DFT results

amorphous SiO2 slab bearing 4.1 OH per square nanometer of surface, band of the symmetric C-H stretch of CH3 bonded to Si (2 modes per cell) at the reacting site after the step O-H* + O-SiMe2(NMe2)* → (O)2SiMe2* + HNMe2 (earlier: SiMe2(NMe2)2 binds at O-H and loses NMe2 as HNMe2), cell area 1.5 nm² by rev-vdW-DF2 (remark: such values missed their lab check in r2SCAN+rVV10; one small patch, and a learned potential made the glass; the product may have lower forms) -> harmonic wavenumber (intensity-weighted mean) 2947 cm-1
otherwise hydrogen-terminated Si(110) surface, band of the bend of SiH bonded to Ge and two Si (2 modes per cell) at the reacting site after the step SiH2Cl* → SiH* + HCl(g) (at two bonded surface atoms (Ge-SiH2Cl and Ge-H)), cell area 1.3 nm² by DFT-PBEsol (remark: the product may have lower forms) -> harmonic wavenumber (intensity-weighted mean) 596 cm-1